Formula, Space group, Case, Theory, Net magnetic moment [μB/atom]
MgVN2, "R-3m, no. 166", ferromagnetic, v2-sregTM, 0.19